DFT results

MgRhCuGa [F-43m]; PBEsol; cell volume per atom: 13.8 A^3/atom